* Li4HF3 (space group Pm-3m, no. 221): HSE06 heat of formation -2.39 eV/atom
* Sc4Y3N7 (space group Immm): r2SCAN (remark: without LO-TO splitting) highest phonon wavenumber at q = 0 (without LO–TO splitting) 643 cm⁻¹
* LaScPt2Zn (space group I-4m2, no. 119): HSEsol (remark: without LO-TO splitting) highest phonon wavenumber at q = 0 (without LO–TO splitting) 245 cm⁻¹
* In3P2As (space group P63mc, no. 186): HSE06 theoretical VBM–CBM gap 1.01 eV
* MoRu3Al2 (space group Cmmm, no. 65): r2SCAN heat of formation -0.53 eV/atom
* Hf3NbC2N2 (space group Cmmm, no. 65): PBEsol+DMFT theoretical VBM–CBM gap 0.00 eV
* K2CaSnO4 (space group P2/m, no. 10): MACE-MPA-0+D3(BJ) (machine-learned potential) bulk modulus 79 GPa
* K3ScBr6 (space group C2/m, no. 12): r2SCAN crystallographic density Dx 3.015 g/cm³, avg. NN distance rNN 2.842 angstrom, unit-cell parameter a 13.34 angstrom, b lattice parameter 7.874 angstrom, lattice constant c 8.011 angstrom, β (conventional cell) 122.8 degrees